Relaxed structures from a DFT study of these cases:
- (1-ethyl-1,4-cyclohexadiene)(ethylbenzene)ruthenium adsorbed on amorphous Al2O3 with 7.2 F per nm²
- the reaction Ru(PhEt)(Et-chd) → Ru(PhEt)* + Et-chd (Ru(PhEt)(Et-chd) = (1-ethyl-1,4-cyclohexadiene)(ethylbenzene)ruthenium) on amorphous Al2O3 with 7.2 F per nm²

They can include metastable forms and reference structures, such as a clean host or a free molecule. Learned potentials proposed many of the starting structures, and made any amorphous part.

A slab (Al36C16F8H28O53Ru), relaxed in r2SCAN+rVV10 with the first 52 atoms held:
142
Lattice="10.3634 0 0 -0.0736 10.699 0 0 0 35" pbc="T T F"
H 0.559 4.656 6
H 9.607 0.713 6.198
H 5.632 10.403 6.731
O 0.467 5.129 6.828
O 9.748 10.666 6.761
H 9.216 6.821 7.071
O 5.081 10.394 7.52
H 5.85 3.325 7.611
H 1.074 0.032 7.696
O 8.667 6.339 7.703
O 9.895 2.857 7.856
O 7.309 9.059 7.923
O 7.394 1.112 8.008
O 5.21 2.731 8.013
O 2.407 3.369 8.13
Al 9.449 4.684 8.081
Al 1.776 5.05 8.104
O 2.843 6.349 8.106
Al 8.641 10.293 8.097
O 1.708 0.529 8.281
Al 1.059 2.227 8.485
Al 5.694 1.061 8.626
O 7.882 4.029 8.639
O 9.609 8.793 8.656
Al 8.473 2.212 8.85
Al 5.698 9.097 8.78
Al 8.071 7.672 8.858
O 3.776 9.044 9.201
Al 3.864 3.176 9.336
O 0.419 4.942 9.326
O 9.387 0.712 9.424
Al 3.141 7.388 9.432
O 4.031 1.361 9.509
O 6.329 7.542 9.528
Al 2.936 10.63 9.5
O 5.972 10.427 9.972
Al 6.879 4.149 10.114
O 0.801 2.328 10.245
O 5.134 4.168 10.174
Al 10.305 8.272 10.16
O 1.593 7.613 10.329
O 9.011 7.104 10.36
O 7.605 2.534 10.503
O 2.728 4.054 10.619
Al 0.226 0.58 10.739
O 4.096 6.629 10.674
Al 0.954 4.024 10.782
O 1.936 10.629 10.955
O 7.274 5.504 11.122
Al 5.875 6.843 11.183
O 9.971 9.604 11.252
Al 4.009 4.947 11.604
Al 8.88 5.935 11.7
Al 5.888 10.097 11.686
O 10.067 4.59 11.888
Al 8.124 1.855 12.049
Al 1.996 7.241 12.046
O 9.8 1.27 12.227
O 6.334 8.381 12.216
O 6.993 0.585 12.473
O 2.489 5.622 12.537
O 5.217 5.712 12.641
O 0.325 7.446 12.663
Al 2.594 10.436 12.684
O 4.451 10.565 12.66
Al 10.082 9.137 12.905
O 2.781 8.531 12.993
O 8.029 3.245 13.125
O 2.279 1.442 13.318
O 5.194 2.515 13.335
O 8.625 5.926 13.491
O 0.902 10.188 13.592
Al 0.431 1.205 13.748
Al 9.511 4.307 13.728
Al 5.736 0.707 13.934
F 0.373 3.002 13.972
Al 7.059 8.479 13.965
O 8.841 8.53 13.951
Al 3.587 2.331 14.064
Al 6.627 3.188 14.221
Al 2.245 5.212 14.268
Al 9.933 6.948 14.339
Al 5.162 5.977 14.367
O 0.541 5.431 14.484
O 3.135 3.838 14.673
Al 2.754 8.125 14.728
O 6.593 10.003 14.67
O 6.479 7.072 14.84
O 3.473 6.504 14.856
O 6.126 4.648 15.039
F 4.238 1.01 15.059
O 9.501 1.151 15.053
O 6.795 1.69 15.107
F 1.06 7.867 15.161
O 8.693 4.088 15.422
Al 7.599 5.635 15.579
Al 7.896 0.385 15.658
F 3.406 9.234 15.747
F 9.017 6.739 15.866
Al 9.404 2.621 16.136
F 8.172 9.901 16.787
F 0.486 2.93 16.897
H 3.449 4.947 16.875
H 4.3 2.751 16.953
F 8.306 1.782 17.16
H 6.073 6.158 17.241
H 6.653 3.553 17.421
C 7.059 5.735 17.576
H 2.81 2.24 17.696
H 4.632 0.541 17.923
C 3.842 2.536 17.922
C 3.544 5.026 17.951
H 3.249 7.186 17.992
C 6.973 4.356 18.077
H 7.603 7.732 18.233
H 8.888 6.555 18.468
C 7.803 6.698 18.517
C 4.592 1.399 18.596
C 3.438 6.299 18.586
C 3.777 3.832 18.677
H 5.619 1.688 18.835
H 8.972 4.2 19.027
Ru 5.427 5.331 19.073
C 7.9 4.043 19.225
H 4.103 1.074 19.517
H 7.771 3.005 19.536
C 7.22 6.341 19.861
C 3.604 6.399 19.973
C 4.03 3.954 20.064
C 7.288 4.99 20.245
H 3.55 7.358 20.471
H 7.005 7.109 20.597
H 4.291 3.083 20.651
C 3.974 5.235 20.693
H 6.657 3.59 21.735
H 9.17 3.673 21.75
C 7.181 4.55 21.675
H 4.205 5.311 21.748
H 6.596 5.277 22.245
C 8.572 4.403 22.298
H 9.107 5.355 22.277
H 8.504 4.071 23.336

A slab (Al36C16F8H28O53Ru), relaxed in r2SCAN+rVV10 with the first 52 atoms held:
142
Lattice="10.3634 0 0 -0.0736 10.699 0 0 0 35" pbc="T T F"
H 0.559 4.656 6
H 9.607 0.713 6.198
H 5.632 10.403 6.731
O 0.467 5.129 6.828
O 9.748 10.666 6.761
H 9.216 6.821 7.071
O 5.081 10.394 7.52
H 5.85 3.325 7.611
H 1.074 0.032 7.696
O 8.667 6.339 7.703
O 9.895 2.857 7.856
O 7.309 9.059 7.923
O 7.394 1.112 8.008
O 5.21 2.731 8.013
O 2.407 3.369 8.13
Al 9.449 4.684 8.081
Al 1.776 5.05 8.104
O 2.843 6.349 8.106
Al 8.641 10.293 8.097
O 1.708 0.529 8.281
Al 1.059 2.227 8.485
Al 5.694 1.061 8.626
O 7.882 4.029 8.639
O 9.609 8.793 8.656
Al 8.473 2.212 8.85
Al 5.698 9.097 8.78
Al 8.071 7.672 8.858
O 3.776 9.044 9.201
Al 3.864 3.176 9.336
O 0.419 4.942 9.326
O 9.387 0.712 9.424
Al 3.141 7.388 9.432
O 4.031 1.361 9.509
O 6.329 7.542 9.528
Al 2.936 10.63 9.5
O 5.972 10.427 9.972
Al 6.879 4.149 10.114
O 0.801 2.328 10.245
O 5.134 4.168 10.174
Al 10.305 8.272 10.16
O 1.593 7.613 10.329
O 9.011 7.104 10.36
O 7.605 2.534 10.503
O 2.728 4.054 10.619
Al 0.226 0.58 10.739
O 4.096 6.629 10.674
Al 0.954 4.024 10.782
O 1.936 10.629 10.955
O 7.274 5.504 11.122
Al 5.875 6.843 11.183
O 9.971 9.604 11.252
Al 4.009 4.947 11.604
Al 8.884 5.944 11.691
Al 5.892 10.093 11.684
O 10.064 4.604 11.881
Al 8.13 1.837 12.043
Al 1.972 7.23 12.04
O 9.811 1.268 12.227
O 6.344 8.377 12.211
O 7.02 0.553 12.475
O 2.47 5.623 12.528
O 0.284 7.422 12.646
O 5.213 5.704 12.65
Al 2.604 10.418 12.689
O 4.463 10.547 12.665
Al 10.069 9.133 12.904
O 2.752 8.518 12.969
O 8.048 3.24 13.106
O 2.311 1.417 13.337
O 5.241 2.486 13.314
O 8.61 5.895 13.508
O 0.895 10.177 13.588
Al 9.569 4.258 13.692
Al 0.459 1.2 13.751
F 0.455 3.01 13.89
Al 5.756 0.686 13.95
Al 3.63 2.328 14.047
Al 7.045 8.491 13.964
O 8.836 8.496 13.952
Al 6.652 3.154 14.222
Al 2.253 5.221 14.274
Al 5.108 5.928 14.389
Al 9.963 6.965 14.366
O 0.538 5.433 14.469
O 3.252 3.894 14.551
Al 2.757 8.133 14.716
O 6.61 9.997 14.696
O 6.476 7.039 14.784
O 3.455 6.518 14.853
O 9.534 1.193 15.042
O 6.181 4.646 15.027
F 4.281 1.045 15.068
O 6.832 1.672 15.097
Al 7.683 5.641 15.125
F 1.042 7.893 15.127
O 8.702 4.084 15.367
F 3.523 9.336 15.518
Al 7.942 0.403 15.673
F 8.934 6.684 15.863
Al 9.431 2.647 16.148
F 8.313 9.884 16.72
F 0.545 3.055 16.761
H 2.593 0.065 16.865
H 4.027 3.074 17.029
H 1.556 5.509 16.992
F 8.322 1.798 17.145
H 2.525 7.869 17.297
H 0.13 10.278 17.498
H 4.791 0.7 17.57
H 5.713 3.002 17.575
C 2.19 0.431 17.801
H 0.822 7.761 17.754
C 4.676 2.84 17.876
C 1.911 5.9 17.951
C 1.828 7.425 18.023
H 2.935 5.549 18.101
C 0.838 0.158 18.158
C 4.47 1.399 18.347
C 3.035 1.12 18.69
H 4.434 3.547 18.673
H 1.288 5.439 18.72
H 4.304 7.85 19.046
H 5.095 1.212 19.225
C 0.286 0.687 19.354
C 2.182 7.957 19.381
H 9.607 0.509 19.588
Ru 2.018 10.068 19.798
C 2.502 1.523 19.949
C 3.606 7.813 19.888
H 0.14 7.995 20.128
C 1.119 1.361 20.258
H 3.808 6.883 20.449
C 1.185 8.167 20.371
H 3.159 1.993 20.671
C 3.698 9.085 20.702
H 4.632 9.637 20.741
H 0.729 1.726 21.2
C 2.697 9.292 21.685
C 1.634 8.222 21.816
H 1.993 7.262 22.226
H 0.82 8.569 22.454
H 2.85 10.01 22.483

A slab (Al36C16F8H28O53Ru), relaxed in r2SCAN+rVV10 with the first 52 atoms held:
142
Lattice="10.3634 0 0 -0.0736 10.699 0 0 0 35" pbc="T T F"
H 0.559 4.656 6
H 9.607 0.713 6.198
H 5.632 10.403 6.731
O 0.467 5.129 6.828
O 9.748 10.666 6.761
H 9.216 6.821 7.071
O 5.081 10.394 7.52
H 5.85 3.325 7.611
H 1.074 0.032 7.696
O 8.667 6.339 7.703
O 9.895 2.857 7.856
O 7.309 9.059 7.923
O 7.394 1.112 8.008
O 5.21 2.731 8.013
O 2.407 3.369 8.13
Al 9.449 4.684 8.081
Al 1.776 5.05 8.104
O 2.843 6.349 8.106
Al 8.641 10.293 8.097
O 1.708 0.529 8.281
Al 1.059 2.227 8.485
Al 5.694 1.061 8.626
O 7.882 4.029 8.639
O 9.609 8.793 8.656
Al 8.473 2.212 8.85
Al 5.698 9.097 8.78
Al 8.071 7.672 8.858
O 3.776 9.044 9.201
Al 3.864 3.176 9.336
O 0.419 4.942 9.326
O 9.387 0.712 9.424
Al 3.141 7.388 9.432
O 4.031 1.361 9.509
O 6.329 7.542 9.528
Al 2.936 10.63 9.5
O 5.972 10.427 9.972
Al 6.879 4.149 10.114
O 0.801 2.328 10.245
O 5.134 4.168 10.174
Al 10.305 8.272 10.16
O 1.593 7.613 10.329
O 9.011 7.104 10.36
O 7.605 2.534 10.503
O 2.728 4.054 10.619
Al 0.226 0.58 10.739
O 4.096 6.629 10.674
Al 0.954 4.024 10.782
O 1.936 10.629 10.955
O 7.274 5.504 11.122
Al 5.875 6.843 11.183
O 9.971 9.604 11.252
Al 4.009 4.947 11.604
Al 8.878 5.942 11.707
Al 5.889 10.097 11.681
O 10.067 4.603 11.89
Al 8.132 1.843 12.044
Al 1.992 7.233 12.041
O 9.811 1.268 12.227
O 6.341 8.384 12.199
O 7.008 0.569 12.469
O 2.478 5.616 12.529
O 5.208 5.712 12.65
O 0.31 7.43 12.654
Al 2.601 10.431 12.684
O 4.457 10.556 12.659
Al 10.082 9.136 12.901
O 2.769 8.529 12.979
O 8.049 3.239 13.112
O 2.298 1.43 13.33
O 5.214 2.5 13.324
O 8.616 5.9 13.531
O 0.904 10.18 13.588
Al 9.551 4.276 13.714
Al 0.448 1.199 13.75
Al 5.745 0.698 13.937
F 0.421 3.001 13.939
Al 7.057 8.493 13.94
O 8.841 8.513 13.937
Al 3.609 2.329 14.067
Al 6.643 3.169 14.209
Al 2.259 5.216 14.27
Al 9.965 6.958 14.35
Al 5.136 5.958 14.392
O 0.549 5.43 14.48
O 3.19 3.861 14.633
Al 2.753 8.137 14.719
O 6.592 9.996 14.673
O 3.456 6.519 14.84
O 6.496 7.059 14.77
O 9.516 1.162 15.041
O 6.181 4.654 15.002
F 4.263 1.02 15.065
O 6.823 1.677 15.086
F 1.052 7.878 15.154
Al 7.665 5.65 15.308
O 8.709 4.082 15.397
Al 7.918 0.375 15.659
F 3.422 9.275 15.686
F 9 6.733 15.859
Al 9.386 2.614 16.14
F 8.242 9.837 16.712
F 0.453 2.966 16.891
F 8.293 1.727 17.135
H 5.114 2.188 17.196
H 4.558 7.417 17.433
H 2.773 3.028 17.484
H 7.042 7.699 17.517
H 3.521 5.144 17.613
C 5.184 6.548 17.595
C 6.6 6.717 17.646
C 4.595 5.251 17.709
C 7.413 5.589 17.918
C 5.392 4.121 17.986
C 4.839 2.731 18.11
H 8.479 5.709 18.068
C 6.787 4.327 18.188
C 3.339 2.638 18.331
H 3.037 1.599 18.465
H 7.399 3.483 18.482
H 5.378 2.226 18.918
H 3.038 3.196 19.221
Ru 5.81 5.75 19.524
H 3.328 7.949 19.608
H 2.508 6.42 19.91
C 3.105 7.208 20.383
H 5.614 8.375 20.514
C 4.388 6.624 20.905
C 5.592 7.372 20.931
H 1.361 8.289 21.108
H 5.62 3.639 21.364
C 5.594 4.723 21.413
H 7.756 4.969 21.401
C 6.793 5.469 21.428
C 2.287 7.862 21.498
H 3.452 4.825 21.623
H 7.618 7.447 21.661
C 4.332 5.433 21.845
C 6.689 6.914 21.869
H 2.856 8.662 21.976
H 2.023 7.135 22.269
H 4.295 5.694 22.917
H 6.46 7.047 22.94

A slab (Al36C16F8H28O53Ru), relaxed in r2SCAN+rVV10 with the first 52 atoms held:
142
Lattice="10.3634 0 0 -0.0736 10.699 0 0 0 35" pbc="T T F"
H 0.559 4.656 6
H 9.607 0.713 6.198
H 5.632 10.403 6.731
O 0.467 5.129 6.828
O 9.748 10.666 6.761
H 9.216 6.821 7.071
O 5.081 10.394 7.52
H 5.85 3.325 7.611
H 1.074 0.032 7.696
O 8.667 6.339 7.703
O 9.895 2.857 7.856
O 7.309 9.059 7.923
O 7.394 1.112 8.008
O 5.21 2.731 8.013
O 2.407 3.369 8.13
Al 9.449 4.684 8.081
Al 1.776 5.05 8.104
O 2.843 6.349 8.106
Al 8.641 10.293 8.097
O 1.708 0.529 8.281
Al 1.059 2.227 8.485
Al 5.694 1.061 8.626
O 7.882 4.029 8.639
O 9.609 8.793 8.656
Al 8.473 2.212 8.85
Al 5.698 9.097 8.78
Al 8.071 7.672 8.858
O 3.776 9.044 9.201
Al 3.864 3.176 9.336
O 0.419 4.942 9.326
O 9.387 0.712 9.424
Al 3.141 7.388 9.432
O 4.031 1.361 9.509
O 6.329 7.542 9.528
Al 2.936 10.63 9.5
O 5.972 10.427 9.972
Al 6.879 4.149 10.114
O 0.801 2.328 10.245
O 5.134 4.168 10.174
Al 10.305 8.272 10.16
O 1.593 7.613 10.329
O 9.011 7.104 10.36
O 7.605 2.534 10.503
O 2.728 4.054 10.619
Al 0.226 0.58 10.739
O 4.096 6.629 10.674
Al 0.954 4.024 10.782
O 1.936 10.629 10.955
O 7.274 5.504 11.122
Al 5.875 6.843 11.183
O 9.971 9.604 11.252
Al 4.009 4.947 11.604
Al 8.878 5.939 11.705
Al 5.891 10.094 11.682
O 10.07 4.599 11.89
Al 8.13 1.849 12.044
Al 1.996 7.238 12.044
O 9.807 1.269 12.23
O 6.34 8.38 12.211
O 7.005 0.573 12.468
O 2.489 5.624 12.537
O 5.216 5.717 12.64
O 0.32 7.442 12.658
Al 2.599 10.433 12.685
O 4.456 10.557 12.657
Al 10.082 9.138 12.904
O 2.777 8.531 12.988
O 8.042 3.246 13.111
O 2.291 1.434 13.326
O 5.203 2.507 13.31
O 8.622 5.917 13.512
O 0.902 10.185 13.593
Al 9.531 4.295 13.721
Al 0.444 1.204 13.751
Al 5.739 0.703 13.927
O 8.843 8.525 13.948
F 0.398 3.002 13.963
Al 7.059 8.482 13.954
Al 3.603 2.332 14.063
Al 6.63 3.184 14.195
Al 2.261 5.218 14.276
Al 9.953 6.95 14.336
Al 5.152 5.971 14.371
O 0.552 5.431 14.481
O 3.173 3.853 14.642
Al 2.761 8.132 14.727
O 6.599 10 14.671
O 6.485 7.068 14.822
O 3.475 6.515 14.856
O 6.152 4.651 15.004
F 4.262 1.021 15.057
O 9.518 1.16 15.062
O 6.813 1.69 15.074
F 1.062 7.872 15.161
O 8.71 4.086 15.403
Al 7.622 5.641 15.476
Al 7.902 0.396 15.637
F 3.409 9.274 15.706
F 9.034 6.742 15.862
Al 9.394 2.625 16.145
F 8.208 9.908 16.758
F 0.431 2.966 16.964
F 8.269 1.799 17.151
H 5.235 4.588 17.385
H 7.469 7.825 17.371
H 4.697 6.999 17.502
H 8.226 5.279 17.572
C 7.181 5.619 17.577
C 6.891 7.031 17.831
C 6.11 4.621 18.046
H 6.527 3.614 18.078
C 5.464 7.299 18.235
H 5.327 8.365 18.428
H 9.657 9.043 18.399
H 0.082 6.756 18.74
C 5.802 5.146 19.426
C 5.456 6.508 19.533
C 9.448 9.191 19.459
H 8.543 9.801 19.501
H 0.495 0.184 19.625
Ru 7.651 6.279 19.628
C 9.817 6.687 19.622
H 2.968 7.658 19.559
H 10.16 4.551 19.876
C 9.19 7.865 20.107
H 1.168 9.344 20.066
C 0.248 9.929 20.124
H 5.591 4.462 20.242
C 9.646 5.422 20.263
H 2.837 6.044 20.258
C 3.2 7.057 20.442
C 4.706 7.054 20.714
H 5.038 8.076 20.926
C 8.277 7.73 21.177
H 0.042 10.124 21.179
H 2.645 7.473 21.284
C 8.79 5.314 21.367
H 7.728 8.596 21.528
H 4.922 6.452 21.602
H 8.624 4.356 21.844
C 8.047 6.454 21.772
H 7.312 6.362 22.562

A slab (Al36C16F8H28O53Ru), relaxed in r2SCAN+rVV10 with the first 52 atoms held:
142
Lattice="10.3634 0 0 -0.0736 10.699 0 0 0 35" pbc="T T F"
H 0.559 4.656 6
H 9.607 0.713 6.198
H 5.632 10.403 6.731
O 0.467 5.129 6.828
O 9.748 10.666 6.761
H 9.216 6.821 7.071
O 5.081 10.394 7.52
H 5.85 3.325 7.611
H 1.074 0.032 7.696
O 8.667 6.339 7.703
O 9.895 2.857 7.856
O 7.309 9.059 7.923
O 7.394 1.112 8.008
O 5.21 2.731 8.013
O 2.407 3.369 8.13
Al 9.449 4.684 8.081
Al 1.776 5.05 8.104
O 2.843 6.349 8.106
Al 8.641 10.293 8.097
O 1.708 0.529 8.281
Al 1.059 2.227 8.485
Al 5.694 1.061 8.626
O 7.882 4.029 8.639
O 9.609 8.793 8.656
Al 8.473 2.212 8.85
Al 5.698 9.097 8.78
Al 8.071 7.672 8.858
O 3.776 9.044 9.201
Al 3.864 3.176 9.336
O 0.419 4.942 9.326
O 9.387 0.712 9.424
Al 3.141 7.388 9.432
O 4.031 1.361 9.509
O 6.329 7.542 9.528
Al 2.936 10.63 9.5
O 5.972 10.427 9.972
Al 6.879 4.149 10.114
O 0.801 2.328 10.245
O 5.134 4.168 10.174
Al 10.305 8.272 10.16
O 1.593 7.613 10.329
O 9.011 7.104 10.36
O 7.605 2.534 10.503
O 2.728 4.054 10.619
Al 0.226 0.58 10.739
O 4.096 6.629 10.674
Al 0.954 4.024 10.782
O 1.936 10.629 10.955
O 7.274 5.504 11.122
Al 5.875 6.843 11.183
O 9.971 9.604 11.252
Al 4.009 4.947 11.604
Al 8.881 5.944 11.691
Al 5.891 10.09 11.681
O 10.068 4.611 11.882
Al 8.129 1.84 12.045
Al 1.98 7.237 12.045
O 9.809 1.267 12.225
O 6.344 8.377 12.212
O 7.014 0.557 12.467
O 2.476 5.625 12.532
O 5.212 5.708 12.651
O 0.299 7.432 12.662
Al 2.602 10.424 12.686
O 4.458 10.551 12.651
Al 10.067 9.138 12.906
O 2.763 8.523 12.985
O 8.045 3.252 13.097
O 2.3 1.425 13.322
O 5.228 2.501 13.302
O 8.613 5.903 13.508
O 0.898 10.176 13.589
Al 9.569 4.265 13.69
Al 0.452 1.198 13.751
Al 5.756 0.693 13.936
F 0.447 3.011 13.892
Al 3.619 2.329 14.036
Al 7.047 8.501 13.969
O 8.837 8.501 13.956
Al 6.643 3.165 14.208
Al 2.253 5.218 14.273
Al 5.111 5.942 14.389
Al 9.967 6.97 14.375
O 0.541 5.435 14.475
O 3.232 3.881 14.579
Al 2.752 8.14 14.728
O 6.587 10.001 14.69
O 6.478 7.046 14.787
O 3.452 6.519 14.863
F 4.267 1.024 15.037
O 9.525 1.19 15.033
O 6.178 4.654 15.023
O 6.832 1.681 15.068
Al 7.683 5.644 15.127
F 1.049 7.877 15.172
O 8.705 4.091 15.362
F 3.447 9.308 15.635
Al 7.92 0.419 15.702
F 8.932 6.687 15.866
Al 9.43 2.648 16.128
F 8.247 9.869 16.727
F 0.547 3.028 16.757
H 4.44 2.664 16.921
H 0.491 10.036 17.027
F 8.334 1.794 17.124
H 5.175 0.3 17.262
H 2.364 1.049 17.325
C 5.087 2.414 17.753
C 5.51 1.073 17.947
H 2.812 10.189 17.946
C 0.682 10.48 18.007
C 2.184 0.312 18.117
H 0.027 0.579 18.157
H 5.221 4.474 18.466
C 5.515 3.445 18.64
H 0.482 9.713 18.759
H 1.978 2.974 18.87
C 6.244 0.734 19.095
H 6.466 10.405 19.271
C 2.465 0.94 19.452
Ru 4.402 1.838 19.749
C 2.299 2.33 19.683
C 6.296 3.102 19.757
C 6.608 1.745 20.039
H 9.149 0.632 20.187
H 2.732 9.75 20.426
H 6.595 3.867 20.466
H 9.244 2.348 20.571
C 2.504 0.067 20.694
C 8.913 1.378 20.948
C 2.203 2.798 21.121
H 2.271 3.886 21.171
H 1.471 10.697 21.237
C 7.415 1.389 21.253
C 3.614 0.769 21.447
H 7.103 0.406 21.617
H 1.277 2.497 21.643
C 3.464 2.16 21.665
H 9.497 1.148 21.841
H 4.324 0.193 22.031
H 7.199 2.105 22.052
H 4.049 2.667 22.424

A slab (Al36C16F8H28O53Ru), relaxed in r2SCAN+rVV10 with the first 52 atoms held:
142
Lattice="10.3634 0 0 -0.0736 10.699 0 0 0 35" pbc="T T F"
H 0.559 4.656 6
H 9.607 0.713 6.198
H 5.632 10.403 6.731
O 0.467 5.129 6.828
O 9.748 10.666 6.761
H 9.216 6.821 7.071
O 5.081 10.394 7.52
H 5.85 3.325 7.611
H 1.074 0.032 7.696
O 8.667 6.339 7.703
O 9.895 2.857 7.856
O 7.309 9.059 7.923
O 7.394 1.112 8.008
O 5.21 2.731 8.013
O 2.407 3.369 8.13
Al 9.449 4.684 8.081
Al 1.776 5.05 8.104
O 2.843 6.349 8.106
Al 8.641 10.293 8.097
O 1.708 0.529 8.281
Al 1.059 2.227 8.485
Al 5.694 1.061 8.626
O 7.882 4.029 8.639
O 9.609 8.793 8.656
Al 8.473 2.212 8.85
Al 5.698 9.097 8.78
Al 8.071 7.672 8.858
O 3.776 9.044 9.201
Al 3.864 3.176 9.336
O 0.419 4.942 9.326
O 9.387 0.712 9.424
Al 3.141 7.388 9.432
O 4.031 1.361 9.509
O 6.329 7.542 9.528
Al 2.936 10.63 9.5
O 5.972 10.427 9.972
Al 6.879 4.149 10.114
O 0.801 2.328 10.245
O 5.134 4.168 10.174
Al 10.305 8.272 10.16
O 1.593 7.613 10.329
O 9.011 7.104 10.36
O 7.605 2.534 10.503
O 2.728 4.054 10.619
Al 0.226 0.58 10.739
O 4.096 6.629 10.674
Al 0.954 4.024 10.782
O 1.936 10.629 10.955
O 7.274 5.504 11.122
Al 5.875 6.843 11.183
O 9.971 9.604 11.252
Al 4.009 4.947 11.604
Al 8.882 5.942 11.694
Al 5.891 10.092 11.683
O 10.067 4.605 11.885
Al 8.131 1.835 12.042
Al 1.981 7.239 12.043
O 9.811 1.267 12.227
O 6.342 8.377 12.21
O 7.017 0.555 12.474
O 2.476 5.629 12.528
O 5.213 5.71 12.647
O 0.295 7.428 12.651
Al 2.601 10.425 12.689
O 4.459 10.547 12.662
Al 10.069 9.136 12.903
O 2.762 8.525 12.982
O 8.052 3.238 13.106
O 2.304 1.422 13.336
O 5.229 2.484 13.304
O 8.611 5.895 13.513
O 0.895 10.178 13.587
Al 9.567 4.263 13.698
Al 0.451 1.197 13.754
Al 5.747 0.686 13.947
F 0.443 3.004 13.908
O 8.834 8.502 13.944
Al 7.046 8.489 13.961
Al 3.623 2.328 14.052
Al 6.644 3.152 14.201
Al 2.258 5.225 14.27
Al 5.114 5.936 14.385
Al 9.967 6.963 14.361
O 0.545 5.431 14.474
O 3.249 3.895 14.56
Al 2.756 8.143 14.727
O 6.597 9.992 14.691
O 6.476 7.043 14.793
O 3.458 6.524 14.859
O 9.516 1.179 15.039
O 6.185 4.643 14.999
F 4.274 1.037 15.065
O 6.824 1.675 15.088
F 1.048 7.881 15.14
Al 7.688 5.644 15.167
O 8.715 4.088 15.378
F 3.419 9.323 15.64
Al 7.924 0.398 15.672
F 8.946 6.709 15.844
Al 9.415 2.636 16.143
F 8.258 9.892 16.749
F 0.541 2.952 16.783
F 8.303 1.804 17.146
H 6.577 5.444 17.132
H 0.214 7.582 17.395
H 6.461 7.939 17.609
H 10.187 5.143 17.813
C 6.645 5.839 18.144
C 0.393 7.249 18.413
C 6.523 7.21 18.408
C 10.217 5.852 18.634
H 1.472 7.363 18.623
H 6.984 3.857 18.957
H 9.479 8.988 19.084
C 6.822 4.902 19.195
C 9.849 8.005 19.358
Ru 8.348 6.464 19.534
C 6.503 7.623 19.771
C 10.172 5.402 19.977
H 6.442 8.679 20.005
H 10.087 4.342 20.198
C 6.708 5.302 20.564
C 9.8 7.56 20.703
C 6.515 6.672 20.825
C 0.313 6.364 21.03
H 1.398 6.564 20.989
H 7.364 3.423 21.275
H 8.594 9.159 21.447
C 6.768 4.261 21.648
H 0.626 9.874 21.651
H 5.757 3.865 21.806
H 6.463 7.025 21.847
C 9.351 8.46 21.818
H 0.086 5.997 22.034
C 0.164 9.241 22.411
H 8.878 7.865 22.607
H 8.325 5.195 22.819
H 0.93 8.562 22.79
C 7.341 4.747 22.972
H 10.205 9.876 23.238
H 6.7 5.492 23.446
H 7.445 3.917 23.671

A slab (Al36C8F8H16O53Ru), relaxed in r2SCAN+rVV10 with the first 52 atoms held:
122
Lattice="10.3634 0 0 -0.0736 10.699 0 0 0 35" pbc="T T F"
H 0.559 4.656 6
H 9.607 0.713 6.198
H 5.632 10.403 6.731
O 0.467 5.129 6.828
O 9.748 10.666 6.761
H 9.216 6.821 7.071
O 5.081 10.394 7.52
H 5.85 3.325 7.611
H 1.074 0.032 7.696
O 8.667 6.339 7.703
O 9.895 2.857 7.856
O 7.309 9.059 7.923
O 7.394 1.112 8.008
O 5.21 2.731 8.013
O 2.407 3.369 8.13
Al 9.449 4.684 8.081
Al 1.776 5.05 8.104
O 2.843 6.349 8.106
Al 8.641 10.293 8.097
O 1.708 0.529 8.281
Al 1.059 2.227 8.485
Al 5.694 1.061 8.626
O 7.882 4.029 8.639
O 9.609 8.793 8.656
Al 8.473 2.212 8.85
Al 5.698 9.097 8.78
Al 8.071 7.672 8.858
O 3.776 9.044 9.201
Al 3.864 3.176 9.336
O 0.419 4.942 9.326
O 9.387 0.712 9.424
Al 3.141 7.388 9.432
O 4.031 1.361 9.509
O 6.329 7.542 9.528
Al 2.936 10.63 9.5
O 5.972 10.427 9.972
Al 6.879 4.149 10.114
O 0.801 2.328 10.245
O 5.134 4.168 10.174
Al 10.305 8.272 10.16
O 1.593 7.613 10.329
O 9.011 7.104 10.36
O 7.605 2.534 10.503
O 2.728 4.054 10.619
Al 0.226 0.58 10.739
O 4.096 6.629 10.674
Al 0.954 4.024 10.782
O 1.936 10.629 10.955
O 7.274 5.504 11.122
Al 5.875 6.843 11.183
O 9.971 9.604 11.252
Al 4.009 4.947 11.604
Al 8.88 5.94 11.679
Al 5.89 10.087 11.684
O 10.064 4.596 11.867
Al 8.12 1.85 12.041
Al 1.99 7.259 12.051
O 9.792 1.261 12.24
O 6.331 8.361 12.212
O 6.998 0.57 12.475
O 2.485 5.64 12.527
O 5.217 5.678 12.676
O 0.329 7.481 12.671
Al 2.582 10.444 12.696
O 4.45 10.557 12.653
Al 10.075 9.156 12.912
O 2.769 8.551 12.997
O 8.012 3.259 13.086
O 2.278 1.446 13.332
O 5.193 2.497 13.31
O 8.649 5.984 13.44
O 0.876 10.215 13.618
Al 9.518 4.341 13.682
Al 0.415 1.234 13.779
Al 5.703 0.696 13.915
F 0.372 3.019 13.926
Al 7.052 8.403 13.945
O 8.835 8.571 13.983
Al 3.591 2.343 14.063
Al 6.627 3.171 14.187
Al 2.25 5.235 14.262
Al 9.937 6.961 14.341
Al 5.143 5.915 14.422
O 0.549 5.453 14.467
O 3.17 3.872 14.629
O 6.579 9.945 14.632
Al 2.757 8.138 14.737
O 3.469 6.517 14.862
O 6.495 7 14.856
F 4.247 1.026 15.056
O 9.442 1.209 15.112
O 6.804 1.668 15.073
O 6.074 4.551 15.127
F 1.06 7.887 15.168
O 8.72 4.154 15.307
Al 7.867 0.32 15.488
Al 7.627 5.631 15.696
F 3.434 9.287 15.687
F 9.017 6.772 15.887
Al 9.315 2.731 16.169
F 0.463 2.904 16.829
F 8.037 10.355 16.981
H 2.929 3.318 17.077
F 8.055 2.672 17.32
H 3.813 5.563 17.277
Ru 6.438 4.404 17.419
H 4.081 1.154 17.774
H 2.323 1.118 17.938
C 4.559 5.191 17.973
C 3.159 3.088 18.121
H 5.61 7.108 18.056
C 3.235 1.582 18.316
C 5.597 6.078 18.392
C 4.382 3.86 18.508
H 2.307 3.493 18.68
C 6.641 5.544 19.197
C 5.409 3.362 19.294
H 3.331 1.311 19.369
C 6.578 4.162 19.528
H 7.498 6.14 19.478
H 5.395 2.334 19.633
H 7.436 3.707 20.007
